Relaxed structures from a DFT study of a Si vacancy near the interface of HfO2 on Si(001)

They can include metastable forms and reference structures, such as a clean host or a free molecule. Learned potentials proposed many of the starting structures, and made any amorphous part.

A periodic cell (H4Hf39O90Si103, charge -2), relaxed in r2SCAN:
236
Lattice="10.8885 0 0 0 10.8885 0 -0.3885 -0.5417 31.6355" pbc="T T T"
O 1.175 9.269 0.148
O 1.211 4.163 0.248
Si 0.006 10.396 0.427
Si 5.126 10.763 0.387
Si 2.368 3.032 0.548
Si 7.484 2.862 0.604
Si 10.85 5.153 0.651
Si 2.287 8.189 0.688
Si 6.007 4.69 0.833
Si 7.57 7.659 1.155
Si 1.139 1.269 1.656
Si 9.246 3.921 1.779
Si 9.214 9.349 1.783
Si 6.45 1.229 1.851
Si 3.989 4.033 1.897
Si 3.808 9.509 1.856
Si 1.094 6.705 1.999
Si 7.718 5.542 2.561
Si 5.495 8.184 2.854
Si 7.982 -0.054 3.124
Si 10.69 2.619 3.107
Si 2.461 0.006 3.171
Si 2.632 5.432 3.226
Si 5.205 2.614 3.285
Si 10.608 8.126 3.255
Si 6.653 4.14 4.364
Si 9.166 6.682 4.389
Si 4.066 6.872 4.391
Si 9.328 1.317 4.5
Si 1.179 4.028 4.474
Si 1.131 9.504 4.529
Si 6.614 9.492 4.474
Si 3.823 1.29 4.594
Si 7.982 2.756 5.795
Si 5.291 5.431 5.81
Si 10.648 5.414 5.773
Si 2.597 8.148 5.791
Si 7.96 8.111 5.825
Si 5.257 -0.059 5.87
Si 10.662 -0.036 5.894
Si 2.492 2.696 5.907
Si 1.183 6.763 7.142
Si 6.626 1.36 7.185
Si 3.901 4.083 7.206
Si 9.355 4.055 7.196
Si 6.618 6.78 7.216
Si 3.899 9.481 7.23
Si 9.301 9.472 7.226
Si 1.14 1.327 7.25
Si 8 5.423 8.55
Si 2.534 -0.034 8.569
Si 7.961 -0.023 8.586
Si 5.261 2.703 8.572
Si 10.688 2.706 8.594
Si 2.523 5.425 8.579
Si 5.249 8.119 8.59
Si 10.712 8.123 8.554
Si 3.879 1.328 9.94
Si 6.644 4.08 9.919
Si 9.355 6.756 9.946
Si 1.187 9.49 9.928
Si 9.336 1.343 9.951
Si 1.169 4.05 9.97
Si 3.903 6.768 9.969
Si 6.586 9.495 9.96
Si 5.214 -0.031 11.329
Si 10.735 -0.014 11.285
Si 2.532 2.678 11.337
Si 7.998 2.744 11.297
Si 5.283 5.394 11.322
Si 2.542 8.146 11.314
Si 7.944 8.093 11.297
Si 10.709 5.412 11.351
Si 6.572 1.422 12.595
Si 9.34 9.49 12.553
Si 1.18 1.322 12.743
Si 3.923 4.028 12.685
Si 9.35 4.059 12.748
Si 6.613 6.729 12.749
Si 1.225 6.77 12.688
Si 3.866 9.485 12.742
Si 7.975 0.038 13.789
Si 10.674 8.145 13.936
Si -0.139 2.725 14.13
Si 5.26 2.694 14.104
Si 2.632 5.411 14.061
Si 5.21 8.084 14.1
Si 2.527 -0.032 14.158
Si 7.983 5.373 14.17
Si 6.67 9.586 15.138
Si 9.237 1.313 15.283
Si 9.455 6.764 15.4
Si 1.104 9.419 15.413
Si 3.952 1.3 15.539
Si 1.299 4.091 15.491
Si 6.582 4.027 15.585
Si 3.916 6.718 15.608
Si 8.101 8.343 16.434
Si 1.978 7.614 16.638
Si 10.318 10.602 16.566
Si 5.542 -0.018 16.74
Si 0.326 5.858 16.718
Si 7.675 2.293 16.76
Si 2.897 2.957 16.869
Si 5.133 5.205 17.105
O 9.167 9.486 17.204
O 6.629 1.109 17.305
O 6.974 7.659 17.345
O 4.013 4.017 17.544
O 10.584 0.416 18.034
H 8.371 2.834 17.955
H 2.187 8.045 18.041
O 5 9.9 17.966
O 2.305 2.305 18.242
O -0.023 5.41 18.234
O 5.714 5.756 18.539
Hf 5.984 7.997 19.066
Hf 9.232 10.224 19.334
O 7.731 8.968 19.428
Hf 1.006 1.402 19.479
O 3.915 7.898 19.61
O 1.683 10.301 19.555
Hf 3.692 10.012 19.725
O 10.572 2.835 19.799
O 8.088 0.891 19.91
O 4.342 1.081 19.946
O 8.591 6.139 19.891
Hf 10.129 4.854 20.001
O 5.993 3.024 20.085
Hf 3.962 3.189 20.291
O 10.12 8.743 20.346
O 2.499 4.584 20.528
Hf 6.849 4.959 20.51
O 5.508 9.734 20.636
O 8.524 3.777 20.716
O 10.496 0.378 20.799
Hf 6.251 0.899 20.808
O 6.532 7.124 20.774
O 2.105 1.997 21.079
O 4.834 5.075 21.106
Hf 3.349 6.63 21.185
Hf 8.391 7.858 21.232
Hf 9.225 2 21.423
Hf 0.868 9.586 21.509
O 0.352 5.286 21.582
O 1.533 7.651 21.62
O 2.961 10.073 21.645
O 7.658 9.864 21.912
O 7.328 1.925 22.228
O 4.058 2.907 22.3
Hf 1.682 3.835 22.344
O 4.442 7.675 22.369
O 9.151 6.369 22.478
O -0.207 2.837 22.583
O 6.918 4.967 22.555
O 5.239 0.475 22.651
Hf 3.198 0.863 22.779
Hf 5.714 9.119 22.821
O 10.216 8.755 22.91
O 3.051 5.459 22.991
Hf 0.177 6.771 23.056
O 1.099 -0.203 23.256
Hf 5.036 4.582 23.308
O 7.432 7.968 23.314
O 9.26 0.768 23.426
O 2.055 2.277 23.711
Hf 8.633 9.768 23.777
Hf 0.227 1.498 24.126
O 0.891 5.054 24.113
Hf 7.849 6.014 24.109
Hf 6.781 1.513 24.153
O 1.665 7.736 24.387
O 6.684 10.37 24.41
O 3.318 -0.266 24.489
O 6.006 3.284 24.455
O 5.762 6.024 24.613
O 4.983 8.572 24.81
O 9.955 6.657 24.894
Hf 2.662 6.03 25.043
O 3.694 4.265 25.156
O 8.576 4.417 25.289
Hf 1.67 9.579 25.311
O 5.112 1.356 25.603
O 0.287 2.87 25.584
O 0.744 0.411 25.81
O 7.979 1.515 25.794
Hf 10.554 4.807 25.832
O 8.84 9.576 25.762
Hf 4.783 10.285 25.934
O 7.684 7.009 25.954
Hf 5.742 7.324 26.26
Hf 4.419 3.012 26.474
O 1.46 5.706 26.617
O 3.735 6.822 26.593
Hf 9.458 7.761 26.64
O 0.357 8.742 26.745
O 3.054 9.498 26.798
Hf 7.829 3.243 26.932
O 5.988 4.171 27.009
O 6.266 9.261 26.976
Hf 7.969 -0.269 27.431
Hf 0.48 1.805 27.409
O 2.554 2.701 27.387
O 9.806 3.365 27.397
O 9.93 5.975 27.564
O 4.515 0.308 27.949
O 9.827 0.471 27.88
O 7.128 1.6 28.088
Hf 2.46 6.694 28.254
O 8.957 8.865 28.294
O 6.204 6.749 28.352
O 1.445 0.233 28.581
O 7.886 4.258 28.835
O 3.764 5.27 28.821
Hf -0.057 9.732 28.757
O 4.781 2.916 28.864
Hf 3.134 9.956 28.858
Hf 5.926 4.869 29.043
O 1.629 8.479 29.032
O 0.56 2.964 29.124
Hf 10.148 4.612 29.069
Hf 2.545 3.605 29.211
O 1.268 5.359 29.216
O 4.276 8.34 29.227
Hf 5.648 1.114 29.346
O 6.865 10.281 29.271
Hf 6.25 8.357 29.724
O 10.126 10.251 30.543
O 4.192 0.015 30.574
H 7.315 1.847 30.796
O 2.75 2.385 30.755
O 9.815 5.188 30.919
O 5.515 4.815 30.983
O 7.073 7.055 31.147
H 2.567 6.987 31.163
O 5.797 9.129 31.517

A periodic cell (H4Hf39O90Si103, charge -1, net moment 1 μB), relaxed in r2SCAN:
236
Lattice="10.8885 0 0 0 10.8885 0 -0.3885 -0.5417 31.6355" pbc="T T T"
O 1.177 9.262 0.148
O 1.189 4.163 0.26
Si 10.862 10.353 0.412
Si 5.18 10.816 0.385
Si 2.342 3.027 0.541
Si 10.86 5.196 0.64
Si 7.499 3.017 0.687
Si 2.318 8.21 0.679
Si 5.865 4.733 0.751
Si 7.386 7.621 1.307
Si 1.114 1.257 1.643
Si 6.471 1.308 1.85
Si 9.166 9.293 1.797
Si 3.831 9.557 1.829
Si 3.937 4.043 1.931
Si 9.291 4.005 1.853
Si 1.117 6.737 1.991
Si 7.938 5.634 2.864
Si 5.462 8.221 2.889
Si 7.984 -0.025 3.107
Si 10.711 2.627 3.117
Si 2.483 0.041 3.158
Si 2.615 5.46 3.25
Si 5.221 2.671 3.296
Si 10.643 8.161 3.254
Si 6.652 4.195 4.403
Si 4.058 6.888 4.412
Si 9.339 1.329 4.496
Si 1.192 4.034 4.493
Si 9.283 6.756 4.518
Si 1.159 9.545 4.532
Si 6.626 9.529 4.479
Si 3.843 1.325 4.597
Si 7.998 2.778 5.792
Si 10.706 5.412 5.84
Si 5.29 5.475 5.843
Si 2.606 8.181 5.806
Si 5.263 -0.033 5.878
Si 10.678 -0.01 5.899
Si 2.511 2.714 5.923
Si 7.965 8.161 5.862
Si 6.634 1.388 7.188
Si 3.913 4.101 7.226
Si 9.362 4.067 7.219
Si 1.216 6.795 7.178
Si 6.629 6.814 7.242
Si 3.91 9.509 7.243
Si 9.327 9.507 7.248
Si 1.152 1.35 7.262
Si 2.542 -0.013 8.582
Si 7.973 0.009 8.594
Si 5.273 2.721 8.587
Si 10.699 2.72 8.611
Si 2.546 5.446 8.604
Si 8.009 5.444 8.566
Si 5.256 8.149 8.609
Si 10.726 8.145 8.575
Si 6.653 4.099 9.931
Si 1.2 9.512 9.944
Si 3.888 1.347 9.952
Si 9.348 1.362 9.968
Si 1.179 4.07 9.981
Si 3.919 6.791 9.988
Si 9.366 6.775 9.96
Si 6.598 9.524 9.968
Si 5.221 -0.012 11.339
Si 10.744 0.002 11.299
Si 2.539 2.696 11.347
Si 8.007 2.761 11.308
Si 5.293 5.411 11.335
Si 7.952 8.114 11.303
Si 2.551 8.165 11.328
Si 10.72 5.429 11.362
Si 6.578 1.44 12.602
Si 9.348 9.506 12.561
Si 3.931 4.045 12.694
Si 1.234 6.785 12.698
Si 1.188 1.338 12.752
Si 9.36 4.073 12.755
Si 6.622 6.749 12.757
Si 3.875 9.502 12.752
Si 7.981 0.053 13.792
Si 10.68 8.158 13.941
Si -0.132 2.738 14.138
Si 5.264 2.707 14.11
Si 2.639 5.425 14.07
Si 5.215 8.097 14.108
Si 2.533 -0.019 14.164
Si 7.989 5.386 14.172
Si 6.675 9.6 15.138
Si 9.241 1.326 15.287
Si 9.46 6.774 15.401
Si 1.111 9.429 15.415
Si 3.956 1.312 15.544
Si 1.306 4.102 15.494
Si 6.589 4.038 15.586
Si 3.922 6.731 15.617
Si 8.101 8.348 16.431
Si 10.319 -0.281 16.561
Si 1.98 7.624 16.643
Si 5.544 -0.01 16.739
Si 0.329 5.866 16.718
Si 7.678 2.303 16.766
Si 2.902 2.967 16.875
Si 5.14 5.212 17.106
O 9.169 9.49 17.195
O 6.63 1.12 17.305
O 6.967 7.662 17.331
O 4.02 4.026 17.547
O 10.584 0.419 18.027
H 8.373 2.845 17.961
H 2.181 8.055 18.046
O 5 9.903 17.957
O -0.019 5.41 18.23
O 2.316 2.315 18.252
O 5.727 5.755 18.539
Hf 5.987 7.992 19.063
Hf 9.234 10.216 19.324
O 7.737 8.956 19.417
Hf 1.006 1.393 19.471
O 1.679 10.291 19.54
O 3.916 7.887 19.596
Hf 3.686 9.999 19.711
O 10.57 2.825 19.791
O 8.085 0.879 19.898
O 4.33 1.07 19.936
O 8.587 6.131 19.876
Hf 10.125 4.844 19.989
O 5.986 3.013 20.066
Hf 3.954 3.179 20.267
O 10.126 8.729 20.324
O 2.491 4.569 20.516
Hf 6.846 4.952 20.493
O 5.508 9.726 20.62
O 8.517 3.766 20.698
O 10.494 0.366 20.79
Hf 6.243 0.899 20.785
O 6.533 7.122 20.776
O 2.098 1.98 21.075
O 4.829 5.062 21.087
Hf 3.342 6.615 21.165
Hf 8.403 7.845 21.221
Hf 9.221 1.991 21.406
Hf 0.863 9.567 21.493
O 0.347 5.265 21.572
O 1.527 7.632 21.608
O 2.955 10.06 21.632
O 7.662 9.834 21.9
O 7.324 1.916 22.206
O 4.05 2.894 22.282
Hf 1.678 3.812 22.33
O 4.432 7.661 22.352
O 6.911 4.953 22.539
O 9.143 6.341 22.465
O 5.239 0.465 22.635
O -0.211 2.815 22.577
Hf 3.2 0.85 22.761
Hf 5.719 9.095 22.788
O 10.197 8.725 22.883
O 3.048 5.443 22.974
Hf 0.168 6.749 23.04
O 1.083 -0.24 23.254
Hf 5.033 4.56 23.287
O 7.429 7.946 23.317
O 9.243 0.752 23.421
O 2.05 2.251 23.702
Hf 8.626 9.747 23.767
Hf 0.221 1.467 24.109
Hf 6.777 1.492 24.123
O 0.889 5.03 24.099
Hf 7.837 5.993 24.093
O 6.01 3.265 24.431
O 1.65 7.715 24.375
O 6.675 10.348 24.389
O 3.308 -0.29 24.473
O 5.748 6.006 24.599
O 4.975 8.548 24.786
O 9.944 6.628 24.882
Hf 2.662 6.011 25.008
O 3.684 4.244 25.138
O 8.569 4.384 25.271
Hf 1.671 9.556 25.295
O 5.099 1.342 25.576
O 0.27 2.835 25.572
O 0.738 0.378 25.803
O 7.961 1.48 25.784
Hf 10.541 4.771 25.806
O 8.842 9.538 25.753
Hf 4.788 10.267 25.899
O 7.672 6.966 25.96
Hf 5.731 7.316 26.234
Hf 4.391 2.982 26.453
O 1.447 5.672 26.585
O 3.719 6.817 26.57
Hf 9.45 7.725 26.625
O 0.363 8.699 26.752
O 3.063 9.473 26.792
Hf 7.822 3.205 26.897
O 6.271 9.252 26.933
O 5.977 4.144 26.976
Hf 7.966 -0.316 27.425
Hf 0.468 1.77 27.395
O 2.524 2.659 27.362
O 9.788 3.324 27.39
O 9.932 5.934 27.551
O 4.52 0.279 27.921
O 9.833 0.423 27.871
O 7.159 1.57 28.095
Hf 2.391 6.639 28.189
O 8.959 8.824 28.288
O 6.197 6.751 28.377
O 1.449 0.2 28.594
O 3.728 5.234 28.722
Hf -0.051 9.692 28.739
O 4.751 2.87 28.797
O 7.863 4.247 28.816
Hf 3.139 9.926 28.834
Hf 5.906 4.849 28.959
O 1.656 8.44 29.021
O 0.548 2.929 29.119
Hf 10.125 4.572 29.053
Hf 2.536 3.572 29.181
O 1.245 5.317 29.208
Hf 5.644 1.087 29.297
O 4.332 8.386 29.33
O 6.855 10.237 29.259
Hf 6.256 8.326 29.799
O 10.098 10.199 30.531
O 4.23 0.042 30.579
O 2.751 2.399 30.768
H 7.311 2.102 30.852
O 5.335 4.698 30.869
O 9.799 5.184 30.907
H 2.593 6.992 31.164
O 6.892 6.941 31.312
O 5.912 9.212 31.582

A periodic cell (H4Hf39O90Si103), relaxed in r2SCAN:
236
Lattice="10.8885 0 0 0 10.8885 0 -0.3885 -0.5417 31.6355" pbc="T T T"
O 1.35 4.061 0.2
O 1.31 9.164 0.216
Si 5.451 10.534 0.227
Si 2.522 2.922 0.393
Si 6.195 4.537 0.475
Si 0.047 10.177 0.456
O 6.701 6.131 0.562
Si 0.127 5.068 0.658
Si 2.467 8.097 0.669
Si 7.873 2.885 0.78
Si 1.289 1.12 1.619
Si 6.721 1.086 1.731
Si 4.202 3.921 1.771
Si 9.221 8.953 1.799
Si 4.08 9.376 1.782
Si 7.326 7.022 1.852
Si 9.553 3.892 2.022
Si 1.315 6.583 1.984
Si 5.535 8.046 3.097
Si 8.138 10.632 3.09
Si 2.69 10.761 3.103
Si 0.058 2.449 3.181
Si 5.399 2.462 3.167
Si 2.822 5.258 3.188
Si 8.246 5.358 3.294
Si 10.803 7.964 3.263
Si 9.5 1.127 4.483
Si 1.407 3.882 4.517
Si 6.77 3.919 4.492
Si 4.149 6.674 4.497
Si 1.325 9.393 4.498
Si 4.022 1.181 4.556
Si 6.784 9.396 4.557
Si 9.552 6.645 4.715
Si 8.151 2.546 5.837
Si 2.716 8.02 5.839
Si 2.704 2.556 5.934
Si 0.05 5.237 5.936
Si 5.431 5.283 5.894
Si 8.127 8.039 5.949
Si -0.044 10.713 5.899
Si 5.404 10.732 5.909
Si 9.5 3.904 7.236
Si 4.032 9.373 7.25
Si 1.296 1.214 7.259
Si 6.769 1.228 7.253
Si 4.051 3.947 7.284
Si 1.371 6.661 7.266
Si 6.763 6.665 7.271
Si 9.485 9.392 7.304
Si 2.664 -0.146 8.595
Si -0.053 2.578 8.631
Si 5.412 2.584 8.637
Si 8.144 5.3 8.585
Si -0.034 8.014 8.628
Si 5.377 8.018 8.623
Si 8.11 -0.127 8.652
Si 2.694 5.31 8.665
Si 3.993 1.225 9.974
Si 9.466 1.256 10.005
Si 1.286 3.953 10.011
Si 6.771 3.988 9.965
Si 4.041 6.685 10.029
Si 9.471 6.653 9.987
Si 1.314 9.406 9.976
Si 6.705 9.399 9.997
Si -0.037 -0.101 11.329
Si 8.115 2.66 11.341
Si 8.052 7.994 11.327
Si 5.319 -0.124 11.362
Si 2.644 2.582 11.369
Si -0.069 5.321 11.39
Si 5.405 5.308 11.366
Si 2.657 8.064 11.358
Si 6.653 1.355 12.619
Si 9.429 9.416 12.572
Si 4.012 3.958 12.711
Si 1.313 6.705 12.72
Si 1.279 1.249 12.779
Si 9.445 3.989 12.787
Si 6.71 6.658 12.788
Si 3.959 9.417 12.783
Si 8.048 -0.038 13.795
Si -0.132 8.092 13.962
Si 5.338 2.636 14.133
Si 2.707 5.343 14.08
Si 5.296 8.015 14.127
Si 2.613 -0.095 14.198
Si -0.051 2.654 14.153
Si 8.066 5.307 14.202
Si 6.723 9.545 15.158
Si 9.293 1.26 15.272
Si 9.505 6.734 15.412
Si 1.165 9.38 15.449
Si 1.347 4.053 15.51
Si 4.004 1.274 15.575
Si 6.641 3.985 15.616
Si 3.97 6.671 15.616
Si 8.147 8.309 16.457
Si 2.03 7.565 16.648
Si 10.353 10.568 16.578
Si 0.364 5.833 16.717
Si 5.591 -0.039 16.751
Si 7.744 2.249 16.762
Si 2.931 2.943 16.894
Si 5.167 5.18 17.113
O 9.204 9.457 17.226
O 6.708 1.058 17.316
O 7.01 7.636 17.367
O 4.049 3.997 17.583
H 8.463 2.779 17.946
O 10.55 0.455 18.023
O 5.013 9.901 17.982
H 2.228 7.975 18.056
O -0.033 5.435 18.233
O 2.311 2.354 18.288
O 5.709 5.775 18.545
Hf 5.933 8.045 19.018
Hf 9.156 10.31 19.311
O 7.636 9.071 19.417
Hf 0.928 1.472 19.465
O 3.868 7.967 19.59
O 1.619 10.367 19.554
Hf 3.629 10.076 19.721
O 10.497 2.907 19.776
O 8.01 0.976 19.911
O 4.273 1.144 19.921
O 8.53 6.233 19.873
Hf 10.058 4.934 19.977
O 5.903 3.097 20.073
Hf 3.868 3.254 20.214
O 10.031 8.835 20.329
O 2.405 4.646 20.488
Hf 6.765 5.036 20.475
O 8.437 3.858 20.67
O 5.415 9.822 20.671
O 10.414 0.462 20.782
Hf 6.171 0.984 20.802
O 6.454 7.202 20.755
O 2.017 2.056 21.076
O 4.739 5.16 21.069
Hf 3.26 6.721 21.153
Hf 8.304 7.946 21.196
Hf 9.127 2.091 21.391
Hf 0.787 9.682 21.488
O 0.27 5.383 21.562
O 1.442 7.747 21.595
O 2.882 10.161 21.645
O 7.548 9.988 21.911
O 7.225 2.036 22.223
O 3.949 2.998 22.256
Hf 1.601 3.925 22.3
O 4.352 7.764 22.348
O 9.056 6.457 22.448
O 10.595 2.936 22.535
O 6.819 5.015 22.537
O 5.14 0.588 22.663
Hf 3.094 0.968 22.755
Hf 5.616 9.223 22.779
O 2.939 5.568 22.94
O 10.113 8.854 22.888
Hf 0.078 6.88 23.022
O 0.988 -0.107 23.248
Hf 4.906 4.663 23.234
O 7.332 8.068 23.28
O 9.141 0.874 23.416
O 1.962 2.378 23.708
Hf 8.534 9.864 23.751
Hf 7.746 6.119 24.041
Hf 0.108 1.62 24.08
Hf 6.658 1.581 24.123
O 0.792 5.188 24.098
O 1.547 7.867 24.367
O 6.571 10.452 24.42
O 3.178 -0.176 24.492
O 5.802 3.336 24.477
O 5.642 6.115 24.524
O 4.866 8.655 24.807
O 9.837 6.801 24.874
Hf 2.535 6.16 25.007
O 3.556 4.412 25.062
O 8.476 4.548 25.229
Hf 1.495 9.708 25.276
O 0.091 3.007 25.509
O 5.022 1.38 25.6
O 0.565 0.539 25.794
O 7.869 1.646 25.8
Hf 10.466 4.981 25.805
O 8.684 9.738 25.754
O 7.549 7.109 25.909
Hf 4.599 10.35 25.931
Hf 5.593 7.342 26.147
Hf 4.318 3.111 26.298
O 1.358 5.845 26.602
O 3.641 6.87 26.604
Hf 9.274 7.899 26.629
O 0.174 8.886 26.74
O 2.859 9.621 26.797
Hf 7.747 3.449 26.854
O 5.881 4.409 26.874
O 6.03 9.283 27.077
O 2.318 2.85 27.222
Hf 0.354 1.969 27.332
Hf 7.86 0.038 27.353
O 9.714 3.528 27.377
O 9.82 6.137 27.554
O 9.65 0.651 27.926
O 4.324 0.438 27.975
O 6.909 1.926 28.041
Hf 2.384 6.855 28.281
O 8.733 9.027 28.265
O 4.489 3.073 28.412
O 6.138 6.842 28.373
O 1.26 0.357 28.555
O 7.789 4.486 28.732
Hf -0.236 9.834 28.703
Hf 5.776 4.88 28.841
Hf 2.926 10.125 28.846
Hf 10.062 4.741 29.049
O 3.679 5.435 28.988
O 4.035 8.419 29.008
O 1.458 8.604 29.026
O 6.726 -0.228 29.139
O 0.459 3.078 29.1
Hf 2.431 3.702 29.076
O 1.165 5.477 29.174
Hf 6.005 8.694 29.151
Hf 5.443 1.417 29.303
O 2.818 2.338 30.533
O 5.587 3.645 30.523
O 4.32 -0.078 30.582
O 10.118 10.072 30.602
H 7.89 2.043 30.997
O 9.823 5.063 30.993
H 2.666 6.925 31.085
O 5.988 8.84 31.162

A periodic cell (H4Hf39O90Si103, charge +1, net moment 1 μB), relaxed in r2SCAN:
236
Lattice="10.8885 0 0 0 10.8885 0 -0.3885 -0.5417 31.6355" pbc="T T T"
O 1.211 9.165 0.186
Si 5.394 10.455 0.211
O 1.287 4.087 0.261
Si 0.037 10.281 0.4
Si 2.459 2.958 0.486
Si 7.64 2.924 0.643
Si 0.051 5.095 0.656
Si 2.369 8.106 0.656
Si 6.214 4.856 0.771
Si 6.591 1.109 1.69
Si 1.243 1.157 1.657
Si 4.141 4.038 1.837
Si 9.24 9.159 1.839
Si 3.936 9.432 1.77
Si 9.458 3.771 1.873
O 7.199 5.867 1.894
Si 1.216 6.616 1.99
Si 7.351 7.628 2.166
Si 8.035 10.749 3.117
Si 2.587 10.789 3.133
Si 10.846 2.444 3.169
Si 5.29 2.478 3.163
Si 8.14 5.099 3.241
Si 2.715 5.321 3.226
Si 5.336 8.215 3.185
Si 10.735 8.013 3.261
Si 9.417 1.175 4.527
Si 1.272 3.93 4.503
Si 4.053 6.713 4.539
Si 9.323 6.675 4.544
Si 1.246 9.412 4.532
Si 3.903 1.23 4.567
Si 6.65 3.854 4.55
Si 6.665 9.516 4.597
Si 2.579 2.606 5.927
Si 8.074 2.559 5.903
Si 5.346 5.304 5.905
Si 10.768 5.301 5.858
Si 2.632 8.06 5.879
Si 7.997 8.07 5.904
Si 10.759 10.735 5.917
Si 5.293 -0.061 5.953
Si 9.421 3.958 7.243
Si 1.243 6.684 7.235
Si 1.21 1.244 7.268
Si 6.68 1.264 7.307
Si 3.949 3.975 7.282
Si 6.678 6.695 7.268
Si 3.953 9.42 7.273
Si 9.386 9.393 7.285
Si 2.585 -0.105 8.61
Si 10.758 2.617 8.63
Si 2.585 5.34 8.644
Si 8.066 5.342 8.591
Si 5.301 8.05 8.625
Si 10.766 8.043 8.625
Si 8.03 -0.121 8.657
Si 5.32 2.633 8.657
Si 3.921 1.255 9.989
Si 9.394 1.277 9.994
Si 1.216 3.975 10.015
Si 6.696 4.028 9.971
Si 3.954 6.71 10.011
Si 9.401 6.682 9.996
Si 1.238 9.431 9.973
Si 6.636 9.412 10.008
Si -0.102 -0.071 11.325
Si 8.05 2.686 11.332
Si 7.988 8.019 11.34
Si 5.259 -0.099 11.364
Si 2.579 2.613 11.378
Si -0.131 5.346 11.39
Si 5.331 5.346 11.362
Si 2.591 8.091 11.351
Si 6.603 1.375 12.614
Si 9.377 9.439 12.573
Si 3.961 3.983 12.712
Si 1.263 6.722 12.716
Si 1.221 1.27 12.779
Si 9.391 4.006 12.781
Si 6.649 6.68 12.791
Si 3.905 9.435 12.778
Si 8.007 -0.008 13.795
Si 10.713 8.109 13.954
Si 5.295 2.656 14.125
Si 2.668 5.368 14.083
Si 5.247 8.041 14.131
Si 2.567 -0.074 14.189
Si -0.099 2.677 14.155
Si 8.018 5.325 14.193
Si 6.693 9.562 15.151
Si 9.256 1.28 15.28
Si 9.475 6.74 15.403
Si 1.133 9.39 15.434
Si 1.321 4.062 15.507
Si 3.974 1.281 15.564
Si 6.609 3.995 15.604
Si 3.937 6.688 15.625
Si 8.126 8.322 16.441
Si 1.996 7.582 16.65
Si 10.334 10.579 16.563
Si 5.568 -0.029 16.744
Si 0.34 5.84 16.706
Si 7.708 2.266 16.77
Si 2.919 2.95 16.888
Si 5.154 5.188 17.106
O 9.188 9.466 17.21
O 6.666 1.081 17.322
O 6.991 7.643 17.346
O 4.041 4.001 17.584
O 10.564 0.443 18.016
H 8.418 2.808 17.955
O 5.005 9.899 17.97
H 2.18 8.002 18.057
O -0.033 5.417 18.22
O 2.333 2.343 18.291
O 5.725 5.764 18.534
Hf 5.954 8.034 19.021
Hf 9.187 10.275 19.307
O 7.676 9.031 19.409
Hf 0.956 1.435 19.455
O 1.644 10.337 19.539
O 3.887 7.942 19.572
Hf 3.651 10.046 19.703
O 10.534 2.875 19.787
O 8.049 0.945 19.903
O 4.289 1.116 19.929
O 8.555 6.196 19.857
O 5.935 3.062 20.046
Hf 10.086 4.898 19.967
Hf 3.895 3.227 20.172
O 10.072 8.797 20.315
Hf 6.801 5.007 20.446
O 2.442 4.618 20.468
O 5.454 9.79 20.639
O 8.469 3.822 20.659
O 6.487 7.176 20.749
O 10.451 0.425 20.785
Hf 6.204 0.972 20.778
O 4.777 5.129 21.041
O 2.047 2.027 21.065
Hf 3.286 6.685 21.123
Hf 8.349 7.896 21.181
Hf 9.175 2.059 21.389
O 0.312 5.329 21.549
Hf 0.816 9.64 21.478
O 1.473 7.705 21.572
O 2.907 10.124 21.632
O 7.601 9.93 21.896
O 7.274 2.004 22.206
O 3.993 2.97 22.226
Hf 1.644 3.877 22.283
O 4.391 7.719 22.326
O 9.102 6.4 22.434
O 6.862 4.992 22.509
O 5.202 0.548 22.636
O -0.252 2.894 22.563
Hf 3.164 0.935 22.714
Hf 5.67 9.166 22.741
O 2.971 5.54 22.909
O 10.153 8.794 22.871
Hf 0.123 6.82 22.998
Hf 4.95 4.637 23.181
O 1.014 -0.168 23.266
O 7.379 8.009 23.271
O 9.191 0.833 23.42
O 2.019 2.318 23.689
Hf 8.586 9.817 23.724
Hf 7.801 6.059 24.037
Hf 6.74 1.549 24.113
Hf 0.176 1.573 24.097
O 0.833 5.122 24.085
O 1.598 7.809 24.342
O 3.259 -0.228 24.445
O 5.858 3.31 24.438
O 6.626 10.416 24.412
O 5.706 6.037 24.544
O 4.946 8.603 24.775
O 9.894 6.719 24.857
O 3.589 4.346 24.968
Hf 2.566 6.109 24.974
Hf 1.577 9.668 25.229
O 8.508 4.481 25.274
O 5.091 1.347 25.548
O 0.261 2.955 25.571
O 8.759 9.664 25.729
O 0.685 0.498 25.804
O 7.945 1.597 25.784
Hf 10.51 4.895 25.801
O 7.615 7.073 25.893
Hf 4.702 10.312 25.866
Hf 5.654 7.3 26.131
Hf 4.399 3.104 26.183
O 3.689 6.816 26.548
O 1.408 5.772 26.59
Hf 9.37 7.828 26.589
O 0.267 8.83 26.701
O 2.96 9.583 26.752
Hf 7.776 3.356 26.912
O 5.848 4.184 27.035
O 6.091 9.24 27.078
Hf 7.958 -0.079 27.332
Hf 0.428 1.893 27.371
O 2.687 2.825 27.374
O 9.764 3.439 27.401
O 9.887 6.062 27.549
O 4.424 0.426 27.937
O 9.757 0.593 27.877
O 7.019 1.745 28.025
Hf 2.45 6.779 28.233
O 8.871 8.955 28.232
O 6.227 6.789 28.311
O 1.355 0.309 28.536
Hf -0.143 9.769 28.673
O 7.841 4.365 28.791
Hf 3.006 10.056 28.77
O 3.762 5.368 28.89
Hf 10.176 4.689 29.035
O 4.084 8.328 28.96
O 1.529 8.554 29.004
O 0.598 3.049 29.069
Hf 5.892 4.904 29.064
O 6.899 -0.421 29.176
Hf 2.59 3.658 29.194
O 1.265 5.43 29.215
Hf 6.045 8.588 29.155
Hf 5.595 1.189 29.305
O 4.869 3.068 29.323
O 4.334 -0.186 30.518
O 10.139 10.162 30.544
O 2.725 2.256 30.658
H 7.496 2.134 30.804
O 9.816 5.08 30.954
O 5.844 5.204 31.075
H 2.611 6.93 31.1
O 5.938 8.75 31.188
